{"formula": "SiH2I2* → SiHI2* + H* on Si-terminated NbSi2(10-12) with 13.7 Si/nm² preadsorbed", "case": "simulation cell of 1.53 nm² in the surface plane", "xc": "harmonic transition-state theory on RPBE//rev-vdW-DF2", "remark": "the layer has a lower arrangement that the search missed; the reactant is unbound in this method, so this means little", "log10 of the forward rate constant in s⁻¹ at 200 °C": 6.5, "log10 of the forward rate constant in s⁻¹ at 300 °C": 7.5, "log10 of the forward rate constant in s⁻¹ at 400 °C": 8.2}
{"formula": "wurtzite AlN", "sg": "P6_3mc", "case": "substitutional Sc on the Al site neighboring substitutional Hf on the Al site, charge -1, spin 1, about Cs symmetry, nucleus: N with 2 Al at 1.80 Å, 1 Hf at 2.05 Å and 1 Sc at 2.15 Å, 2.05 Å from the atom with the most spin", "xc": "r2SCAN on HSE06 geometries", "¹⁴N quadrupole coupling constant e²qQ/h [MHz]": -0.69, "N↑ − N↓ in the atom's Voronoi cell [electrons]": 0.099}
{"formula": "Ge(100)-(2×1), with one H on each dimer atom", "case": "reaction Ge-H* + Ti(NMe2)4 → Ge-Ti(NMe2)3* + HNMe2 (ligand exchange on a hydrogen-ended surface), 1.28 nm² cell", "xc": "r2SCAN+rVV10", "d(H–N) at the TS (bond formed) [angstrom]": 1.41, "d(Ti–Ge) at the TS (bond formed) [angstrom]": 4.35, "transition-state interatomic distance of the Ge–H bond broken in the reaction [angstrom]": 1.77, "transition-state interatomic distance of the Ti–N bond broken in the reaction [angstrom]": 2.00, "lower bound on the imaginary frequency of the transition state [cm-1]": 818}
{"formula": "a-InGaZnO (In:Ga:Zn = 4:1:1)", "case": "O atom (bonded to 1 In, 1 Ga and 2 Zn; 3.15 Å from the defect) at interstitial H (charge -1; as a hydroxyl; nearest metals In at 2.5 Å, In at 2.5 Å, Zn at 2.5 Å, In at 2.8 Å and In at 3.0 Å)", "xc": "r2SCAN", "remark": "not checked against measurements; a learned potential made the glass; metals trap two of the electrons, and in HSE06 such forms are almost never as stable as charge +1; includes a lasting rearrangement of the glass; without the cell's charged background, about 0.2 eV higher per unit of positive charge; with the core hole its sign may differ", "ΔEB(O 1s, initial state) with respect to the pristine-film O average [eV]": 0.72, "O 1s BE shift (initial state only, same atom, defective minus pristine) [eV]": 0.04}
{"formula": "the aqueous cleavage of the Si-N bond of SiF3-NHSiH3 (a cluster model of silicon nitride) by H3PO4 with H3O⁺", "case": "3 further explicit waters, etchant at 1 mol/L, its parts already together, associative path", "xc": "ωB97M-V/C-PCM//B3LYP-D4", "remark": "this method missed its lab check", "ΔG(separated reactants → reactant complex) at 25 °C [kJ/mol]": 47.5, "ΔG(INT1, adduct) at 25 °C relative to separated reactants [kJ/mol]": 44.0, "Gibbs free energy of the second transition state (H transfer) relative to the separated reactants at 25 °C [kJ/mol]": 61.0, "Gibbs energy ΔG of the 2nd intermediate (addition complex) relative to the infinitely separated reactants at 25 °C [kJ/mol]": 8.2, "ΔG‡ of TS3 for Si–O formation with H transfer at 25 °C, measured from the separated reactants [kJ/mol]": 6.1, "Gibbs free energy change for forming the third intermediate (adduct) from the isolated reactants at 25 °C [kJ/mol]": -21.2}
{"formula": "O vacancy near the amorphous SiO2/β-Ga2O3(010) interface", "case": "0.9 Å into the β-Ga2O3 from interface 1, at a site bonded to 3 Ga, Fermi level at the VBM of β-Ga2O3, against O2 molecules", "xc": "HSE06", "remark": "one site in one model; not checked against measurements", "formation energy of the defect with charge q = +2 [eV]": -1.42, "formation energy of the defect with charge q = +1 [eV]": 1.67, "formation energy of the defect with charge q = 0 [eV]": 4.27}
{"formula": "gas-phase protolysis NbCp(CO)4 + CH3OH → Nb(CH3O)(CO)4 + CpH", "xc": "ωB97M-V//ωB97X-D3(BJ)", "remark": "this method missed its lab check on activation energies; the saddle lies below the separated products", "ΔH‡(298 K) relative to separated reactants on the singlet surface [kJ/mol]": 128.2}
{"formula": "monoclinic HfO2", "case": "substitutional Ta on the Hf site neighboring substitutional N on the O site, charge 0, on the O site with 4 Hf at 2.14 to 2.25 Å, atom: Hf with 6 O at 2.04 to 2.27 Å and 1 N at 2.17 Å, 2.2 Å from the defect", "xc": "PBEsol ΔSCF on r2SCAN geometries", "remark": "such values missed their lab check, which had only other elements; the frozen core may make Hf's shifts 10 to 20% too large", "ΔEB(Hf 4f) relative to the perfect crystal [eV]": -0.29}